Computed values

At the PBE level, a sheet of Zn2NI shows a mean distance to the nearest neighbour of 2.165 Å, a height between the outermost atoms of 3.811 Å, a lattice constant a of 3.657 Å and a mean distance from the I site to its 3 nearest neighbours of 2.732 Å.